1. monoclinic HfO2 (No. 14), palladium at the hafnium position, charge -1, spin 1/2, about C1 symmetry, nucleus: O with 3 Hf at 2.07 to 2.18 Å and 1 Pd at 2.24 Å, 2.24 Å from the atom with the most spin: DD-PBE0 on HSE06 geometries ¹⁷O isotropic hyperfine coupling constant -71.8 MHz, axial component of the ¹⁷O hyperfine tensor, (A∥ − A_iso)/2 -16.3 MHz, ¹⁷O quadrupolar coupling constant C_Q -2.06 MHz, local spin population from Voronoi analysis 0.103 electrons
2. MgO (Fm-3m), Ti on Mg's site next to a vacancy of Mg, charge +1, spin 1/2, about Cs symmetry, nucleus: O with 6 Mg at 2.08 to 2.14 Å, 2.93 Å from the atom with the most spin: PBEsol on HSE06 geometries (remark: HSE06, which gave the structure, may spread the hole too far) ¹⁷O isotropic hyperfine coupling constant -1.73 MHz, axial component of the ¹⁷O hyperfine tensor, (A∥ − A_iso)/2 -7.66 MHz, ¹⁷O quadrupolar coupling constant C_Q -0.88 MHz, local spin population from Voronoi analysis 0.048 electrons
3. quartz (SiO2) (No. 154), sulfur at the oxygen position complexed with zirconium at the silicon position, charge -1, spin 1/2, about C1 symmetry, nucleus: O with 2 Si at 1.62 Å, 3.3 Å from the atom with the most spin: r2SCAN on HSE06 geometries (remark: in a test radical the isotropic part was over 25% off the all-electron value) ¹⁷O isotropic hyperfine coupling constant -13.2 MHz, axial component of the ¹⁷O hyperfine tensor, (A∥ − A_iso)/2 -0.69 MHz
4. tetragonal HfSiO4 (No. 141), fluorine at the oxygen position complexed with yttrium at the hafnium position, charge +1, spin 1/2, about Cs symmetry, nucleus: O with 1 Si at 1.61 Å, 1 Y at 2.20 Å and 1 Hf at 2.23 Å, 2.98 Å from the atom with the most spin, mean of 2 alike: DD-PBE0 on HSE06 geometries ¹⁷O isotropic hyperfine coupling constant -3.42 MHz, axial component of the ¹⁷O hyperfine tensor, (A∥ − A_iso)/2 -4.46 MHz, local spin population from Voronoi analysis 0.024 electrons
5. monoclinic ZrO2 (No. 14), titanium at the zirconium position complexed with a fluorine interstitial defect, charge -2, spin 1/2, about C1 symmetry, nucleus: O with 1 Ti at 2.00 Å and 2 Zr at 2.03 to 2.04 Å, 2.0 Å from the atom with the most spin: HSE06 hybrid DFT ¹⁷O isotropic hyperfine coupling constant 4.67 MHz, axial component of the ¹⁷O hyperfine tensor, (A∥ − A_iso)/2 -2.15 MHz, ¹⁷O quadrupolar coupling constant C_Q 1.77 MHz, η_Q 0.58, local spin population from Voronoi analysis 0.016 electrons, N_s↑ − N_s↓ in the atom's PAW sphere -0.001 electrons
6. zircon-type ZrSiO4, aluminum at the silicon position complexed with phosphorus at the silicon position, charge +1, spin 1/2, about Cs symmetry, nucleus: O with 1 Al at 1.81 Å and 2 Zr at 2.23 to 2.34 Å, with the most spin: DD-PBE0 on HSE06 geometries ¹⁷O isotropic hyperfine coupling constant -48.0 MHz, axial component of the ¹⁷O hyperfine tensor, (A∥ − A_iso)/2 -127 MHz, ¹⁷O quadrupolar coupling constant C_Q -14.8 MHz, local spin population from Voronoi analysis 0.861 electrons
7. HfZrO4 (Pc), Y on Hf's site next to Y on Zr's site, polar orthorhombic phase, Hf and Zr in alternate (001) planes, charge -1, spin 1/2, about C1 symmetry, nucleus: O with 2 Hf at 2.05 to 2.28 Å and 1 Zr at 2.18 Å, 2.36 Å from the atom with the most spin: PBEsol on HSE06 geometries (remark: this charge is never the stable one) ¹⁷O isotropic hyperfine coupling constant -22.7 MHz, axial component of the ¹⁷O hyperfine tensor, (A∥ − A_iso)/2 -42.2 MHz, ¹⁷O quadrupolar coupling constant C_Q -3.95 MHz, local spin population from Voronoi analysis 0.272 electrons
8. cubic Y2O3 (No. 206), germanium at the yttrium position complexed with zirconium at the yttrium position, charge +1, spin 1/2, on the Y site with 6 O at a mean 2.28 Å and the Y site with 6 O at a mean 2.28 Å, about C1 symmetry, nucleus: O with 1 Ge at 1.84 Å and 3 Y at 2.33 to 2.44 Å, 1.84 Å from the atom with the most spin: DD-PBE0 on HSE06 geometries (remark: this charge is never the stable one) ¹⁷O isotropic hyperfine coupling constant -50.3 MHz, axial component of the ¹⁷O hyperfine tensor, (A∥ − A_iso)/2 -13.8 MHz, ¹⁷O quadrupolar coupling constant C_Q -4.54 MHz, local spin population from Voronoi analysis 0.082 electrons
9. alpha-Al2O3 (No. 167), iridium interstitial defect, charge +2, spin 1/2, about Ci symmetry, nucleus: O with 4 Al at 1.85 to 1.99 Å, 4.68 Å from the atom with the most spin, mean of 2 alike: HSE06 hybrid DFT ¹⁷O isotropic hyperfine coupling constant -5.10 MHz, axial component of the ¹⁷O hyperfine tensor, (A∥ − A_iso)/2 -0.90 MHz, ¹⁷O quadrupolar coupling constant C_Q 2.29 MHz, η_Q 0.66, local spin population from Voronoi analysis 0.005 electrons, N_s↑ − N_s↓ in the atom's PAW sphere 0.001 electrons
10. monoclinic ZnGaInO4 (No. 10), tungsten at the indium position complexed with an indium vacancy, Ga and Zn ordered in rows, charge -1, spin 1/2, on the In site with 6 O at a mean 2.19 Å and the In site with 6 O at a mean 2.19 Å, about C1 symmetry, nucleus: O with 1 W at 2.03 Å, 1 Zn at 2.03 Å and 2 In at 2.21 to 2.27 Å, 2.03 Å from the atom with the most spin: HSE06 hybrid DFT (remark: sensitive to the k-mesh) ¹⁷O isotropic hyperfine coupling constant -1.24 MHz, axial component of the ¹⁷O hyperfine tensor, (A∥ − A_iso)/2 -5.97 MHz, ¹⁷O quadrupolar coupling constant C_Q -1.05 MHz, η_Q 0.28, local spin population from Voronoi analysis 0.049 electrons, integrated p spin density inside the atomic PAW sphere 0.015 electrons
11. rutile (TiO2), gallium at the titanium position complexed with an oxygen vacancy, charge +2, spin 1/2, about C1 symmetry, nucleus: O with 2 Ti at 1.90 to 2.01 Å and 1 Ga at 1.95 Å, 2.68 Å from the atom with the most spin: PBEsol on HSE06 geometries ¹⁷O isotropic hyperfine coupling constant -0.92 MHz, axial component of the ¹⁷O hyperfine tensor, (A∥ − A_iso)/2 -4.57 MHz, ¹⁷O quadrupolar coupling constant C_Q -2.79 MHz, local spin population from Voronoi analysis 0.027 electrons
12. zincite (ZnO), silver at the zinc position complexed with a hydrogen interstitial defect, charge +1, spin 1/2, about Cs symmetry, nucleus: O with 3 Zn at 1.94 to 2.01 Å and 1 Ag at 2.02 Å, 2.02 Å from the atom with the most spin, mean of 2 alike: r2SCAN on HSE06 geometries (remark: sensitive to the k-mesh; in a test radical the isotropic part was over 25% off the all-electron value) ¹⁷O isotropic hyperfine coupling constant -21.7 MHz, axial component of the ¹⁷O hyperfine tensor, (A∥ − A_iso)/2 -22.8 MHz